| crystal | symmetry | case | theory | remark | result |
|---|---|---|---|---|---|
| interstitial Si near the interface of Si4O5N2 on Si(001) | - | 0.3 Å into amorphous Si4O5N2 from interface 1, bonded to 1 N + 3 Si at charge +2 and to 1 O + 2 Si at charge -2 | TASK | one site in one model; one charge is only metastable; includes a wider rearrangement of the stack; the defect moves or rebonds away from this site; not converged with the cell's size; the same calculation in HSE06 missed its lab check | Fermi energy relative to the Si VBM at which charge states +2 and +1 are equally stable -0.04 eV; Fermi energy relative to the Si VBM at which charge states +2 and 0 are equally stable -0.66 eV; Fermi energy relative to the Si VBM at which charge states +1 and 0 are equally stable -1.27 eV |
| H3PO4 attack on a SiF3-OSi(OH)3 cluster representing SiO2 with Si–O bond rupture in aqueous medium | - | 1 further explicit water, [etchant] = 1 M, associative path, not the lowest found | PBE0-D3(BJ)/SMD//B3LYP-D4 | this method missed its lab check; rough, as a constrained structure stands in for a saddle | Gibbs free energy barrier at 25 °C (largest rise from the reactants or any preceding minimum) 50.4 kJ/mol |
| zinc-blende SiGe | - | P–O complex (P_{Ge}–O_{i}), an ordered alloy, charge -1, C2v symmetry, local vibrational mode: the 6th highest of 8, in a phonon gap | DFT (r2SCAN) | - | kinetic energy fraction of the mode localized on the larger contributor of the 2 Si neighbors at 2.28 Å from the defect P 0.17; lower of the kinetic energy distribution (KED) fractions for the 2 silicon atoms 2.28 Å from the defect's phosphorus 0.17; proportion of the vibrational mode's kinetic energy localised on the oxygen of the defect 0.16; kinetic energy fraction of the mode localized on the larger contributor of the 2 Si neighbors at 1.72 Å from the defect O 0.13; lower of the kinetic energy distribution (KED) fractions for the 2 silicon atoms 1.72 Å from the defect's oxygen 0.12; proportion of the vibrational mode's kinetic energy localised on the phosphorus of the defect 0.07 |
| rutile TiO2 with 2 In for Ti and 2 interstitial H in 8 formula units | - | lowest arrangement found, stress-free, space group Pm, the ideal rutile cell's axes a ≤ b, single domain at 0 K and fixed strain | DFT (LDA) | the same calculation in r2SCAN+rVV10 missed its lab check; undoped rutile TiO2 comes out much too soft | minimum eigenvalue of the total (electronic + ionic) dielectric tensor 24.7; median eigenvalue of the static permittivity tensor εs 48.5; static relative permittivity εr (maximum principal value) 112 |
| clean Ir(111) surface | - | surface Ir atom (bonded to H and 9 Ir; level with the adsorbate-free surface's top heavy atom; one of 3 alike) beside reacted SiH2(NMe2)2 (split into C4H12N2Si (on Ir) and 2 × H (on Ir)), coverage 0.98 × 10¹⁴ cm⁻² | r2SCAN on r2SCAN+rVV10 geometries | other products may be lower | atoms-in-molecules (AIM) charge on Ir in the ground state -0.06 e; q_Bader(Ir) with the core hole (hole charge included) -0.21 e |
| NH2NH on the Ru(10-15) surface at a 2,3-dimethyl-1,3-butadiene precoverage of 1.2 molecules nm⁻² | - | 1.69 nm² cell, dmbd: 2,3-dimethylbutadiene | rev-vdW-DF2 | this method missed its lab check on clean surfaces | formation energy referenced to gas-phase NH3 and H2 0.15 eV |
| the reaction AlCl* → Al* + Cl* on Al/Rh-terminated RhAl(110) precovered with 7.9 P per nm² | - | 1.01 nm² cell | r2SCAN+rVV10//rev-vdW-DF2 | the same calculation in rev-vdW-DF2 missed its lab check on clean surfaces' barriers; the layer has a lower arrangement that the search missed; the barrier may be too high, as the path starts above the reactants' lowest state; the surface itself rearranges; counts from the reactant's rearranged layer; the top may be too high, as its layer is in a higher form than the reactant's; the search may have missed a lower arrangement of the layer | transition-state level on the energy profile, with the gas-phase reactant as zero -0.30 eV; coverage-induced shift of the transition-state energy from its clean-surface value, both relative to the gas phase 2.21 eV |
| titanium(III) nitride | Fm-3m | interstitial P (P_{i}) diffusion, in its equilibrium configuration P kicks out a host N atom and occupies its site | RPBE + harmonic transition-state theory on rescaled r2SCAN geometries and vibrations | not checked against measurements; the small cell strains the interstitial, raising its energy; the small cell strains the saddle, raising its energy; a lower path may have been missed; most of the impurity would be trapped at vacancies, so a measured diffusivity would be lower | log₁₀ D (D in m²/s) at 100 °C -29.1; log₁₀ D (D in m²/s) at 400 °C -19.1; log₁₀ D (D in m²/s) at 800 °C -14.5; apparent activation energy of the diffusion coefficient at 400 °C 1.66 eV; log10 D0 (D0 in m²/s, T = 400 °C) -6.7 |
| amorphous In-Ga oxide (In:Ga = 1:1) | - | O atom (bonded to 2 In and 1 Ga at 1.82 to 2.09 Å), defect-free, quenched sample 7 | HSE06 on r2SCAN geometries | such values missed their lab check; a learned potential made the glass | ¹⁷O quadrupolar coupling constant C_Q 4.75 MHz |
| Co(CO)3(NO)* → Co(CO)2(NO)* + CO* over CoSi(100) terminated by Co and Si, CO precoverage 3.4 nm⁻² | - | slab area 1.17 × 10⁻¹⁴ cm² per cell | optB88-vdW//rev-vdW-DF2 | the same calculation in rev-vdW-DF2 missed its lab check on clean surfaces' barriers; no saddle, as the path falls straight to the products; further bonds break past the saddle | E_max(proposed path) − E(gas-phase reactant) -2.00 eV |
| cubic scandium sesquioxide | - | vacant Sc site, Sc site type: 6 × O at mean 2.12 Å, spin polarization 1 μB at q = 0 and 0 μB at q = -1 | HISS | one charge is never the lowest (negative U) | offset ΔQ of the potential energy curve minima for charge states 0 and -1 2.18 amu^½ Å; ΔR_max between charge states 0 and -1 0.12 Å |
| wurtzite gallium mononitride | P6_3mc | Sc–F complex (Sc_{Ga}–F_{i}), charge 0, spin 1/2, about Cs symmetry, nucleus: N with 3 Ga at 1.89 to 1.95 Å and 1 F at 2.17 Å, with the most spin | DD-PBE0 on HSE06 geometries | this charge is never the stable one | a_iso(¹⁴N) 30.2 MHz; axial part b of the ¹⁴N hyperfine interaction (A∥ = a_iso + 2b) 38.4 MHz; ¹⁴N nuclear quadrupole coupling constant 3.89 MHz; net spin within the atom's Voronoi cell 0.791 electrons |
| MoF6 + PH3 → Mo(PH2)F5 + HF TS (protolysis, gas phase) | - | singlet pathway | ωB97X-D3(BJ) | - | length of the developing hydrogen–fluorine bond 1.23 Å; H–F Mayer bond order (forming bond) 0.35 |
| adsorbed CH3CCH on Al-terminated Ni2Al3(10-11) | - | - | rev-vdW-DF2 | - | closest C(ads)–Al(surf) contact 2.01 Å; d_max(C-H) within the adsorbate 1.11 Å; maximum C–C bond distance in the adsorbate 1.52 Å |
| m-hafnium(IV) oxide | - | C–Li complex (C_{O}–Li_{i}), charge +1, on the O site with 4 Hf at 2.14 to 2.25 Å, atom: Li with 5 O at 1.86 to 2.40 Å, 1 C at 2.26 Å and 5 Hf at 2.59 to 2.81 Å, part of the defect | HSE06 ΔSCF on r2SCAN geometries | such values missed their lab check, which had only other elements | Li 1s core-level shift with respect to Li_Hf in the -3 charge state 0.99 eV |
| Si(110), with one H on each top Si atom, then modified (added HCl: 3.2 per nm²) | - | recoil ejection of Cl from the surface, kick along the outward normal to the Cl atom, which has 1 Cl-Si bond to the surface and is outermost, 1.25 nm² cell at 0 K | RPBE on r2SCAN geometries | the same calculation in r2SCAN missed its lab check on differences between elements' cohesive energies | ΔE for removal of neutral Cl to infinity (all atoms frozen) 4.21 eV |
| Al3InP4 | P-43m | Re on the In site, chemically ordered alloy | hybrid DFT (HSE06) | - | lowest stable net charge -1 e |
| trinickel silicide | Pm-3m | Rh interstitial | RPBE on r2SCAN geometries | not checked against measurements; it pushes an atom of Ni off its site | dissolution energy of Rh, referenced to bulk Rh 3.19 eV |
| reaction Co(EtCp)2* → Co(EtCp)* + (EtCp)* on Co/Si-terminated CoSi2(110) | - | - | r2SCAN+rVV10//rev-vdW-DF2 | the same calculation in rev-vdW-DF2 missed its lab check; DFT didn't follow the whole path | reaction barrier measured from the adsorbed reactant 1.61 eV; transition-state level on the energy profile, with the gas-phase reactant as zero -0.14 eV |
| the reaction SiH3CH3* → CH3* + SiH3* on Si-terminated tetragonal MoSi2(112) precovered with 6.5 Br per nm² | - | 1.24 nm² cell | optB88-vdW//rev-vdW-DF2 | not checked against measurements; the surface itself rearranges; the layer rearranges into a higher form than its reference, and a lower one may exist; the layer has a lower arrangement that the search missed | surface reaction energy ΔE, each adsorbate in its own cell -0.17 eV |
| cubic Y2O3 | Ia-3 | Mn migration by the interstitial mechanism, path: the lowest for long-range travel, charge +2 | DFT (r2SCAN) | a rival form or path lies close; not checked against measurements | ΔVm (> 0 if the migration barrier rises under compression) -0.8 Å^3 |
| oxygen vacancy close to the interface between amorphous SiO2 and (-201) β-Ga2O3 | - | 0.9 Å into the β-Ga2O3 layer from interface 2, site with 3 gallium neighbours | HISS | one site in one model; not converged with the cell's size; the same calculation in HSE06 missed its lab check | ε(+2/0) above the β-Ga2O3 valence band maximum 3.12 eV |
| hydroxylated α-cristobalite SiO2(101) (single silanols, 4.9 OH/nm²) | - | band of the Si-O stretch of OH bonded to Si (mixed with the bend of OH bonded to Si; motion of the slab's own bonds; 5 modes per cell) at the reacting site before the step O-H* + HfCp(NMe2)3 → O-Hf(NMe2)3* + CpH, computational cell 1.6 nm² in area | rev-vdW-DF2 | - | mean internuclear distance r of the bonds taking part in the stretch 1.644 Å |
| alpha-quartz germanium(IV) oxide | P3_121 | vacant Ge site, spin state with total moment 0 μB for defect charge -2 and 1 μB for defect charge -3, metastable form of the defect at charge -2 | hybrid DFT (HSE06) | one charge is never the lowest (negative U); an unsure charge correction | offset ΔQ of the potential energy curve minima for charge states -2 and -3 19.54 amu^½ Å; ΔR_max between charge states -2 and -3 1.63 Å |